Simulation summary

When Cd₃HgZn₂Te₆ in P3m1 is calculated with HISS+SOC, the elastic Debye temperature is 182.9 K.

When TaZr₂ in P6/mmm is calculated with LDA, the elastic Debye temperature is 226.9 K.

We ran PBEsol on Ba₂ZrTiO₆ in Fm3̄m and found that its elastic Debye temperature is 568.1 K.

We ran PET-OMat-S (machine-learned potential) on Ga₂AlPAs₂ in Cm and found that its elastic Debye temperature is 364.9 K.

We ran SevenNet-0 (machine-learned potential) on Ba₂Cu₃O₅ in Cmmm and found that its elastic Debye temperature is 353.9 K.

When BaSe3 in Cmcm is calculated with PBEsol, the elastic Debye temperature is 138.8 K.

When CaPb2WO6 in C2/m is calculated with MACE-MPA-0 (machine-learned potential), the elastic Debye temperature is 290.0 K.

We ran PBEsol on Cs2TeCl4I2 in I4/mmm and found that its elastic Debye temperature is 112.0 K.

We ran r2SCAN on Ir₂NiGa in P4/mmm and found that its elastic Debye temperature is 349.2 K.

We ran SevenNet-0 (machine-learned potential) on Ga₂SiO₅ in Pnnm and found that its elastic Debye temperature is 540.7 K.

We ran PBEsol on Cd₃MgS₂Se₂ in R3m and found that its elastic Debye temperature is 212.0 K.

When NaFe₂IO₆ in R3 is calculated with PBEsol, the elastic Debye temperature is 328.2 K.